LaTaF8 (space group Cccm); DFT-r2SCAN; magnetic moment 0.00 Bohr magnetons per atom
RhPd6Pt (space group Fm-3m); DFT-PBE; magnetic moment 0.00 Bohr magnetons per atom
half-Heusler lithium zinc nitride; DFT-PBE; magnetic moment 0.00 Bohr magnetons per atom
Hf2O5Pb (space group Amm2, no. 38); DFT-PBE; magnetic moment 0.00 Bohr magnetons per atom
Na4GeS4 (space group P-421c); DFT-r2SCAN; magnetic moment 0.00 Bohr magnetons per atom
AgO2Rb (space group Cmcm, no. 63); r²SCAN+rVV10; magnetic moment 0.00 Bohr magnetons per atom
nickel trifluoride (space group P312, no. 149); DFT-r2SCAN; magnetic moment 0.25 Bohr magnetons per atom
Cs3NiO5Si (space group P1, no. 1); r²SCAN+U; magnetic moment 0.00 Bohr magnetons per atom
AlNO3Sc2 (space group R3m, no. 160); DFT-r2SCAN; magnetic moment 0.00 Bohr magnetons per atom
ordered LiGa0.5Al0.5Se2 (space group I-4, no. 82); DFT-HSE06; magnetic moment 0.00 Bohr magnetons per atom
CLaRe (space group P42/mmc, no. 131); DFT-PBE; magnetic moment 0.00 Bohr magnetons per atom
La2O2S3Sn (space group Pnma, no. 62); DFT-r2SCAN; magnetic moment 0.00 Bohr magnetons per atom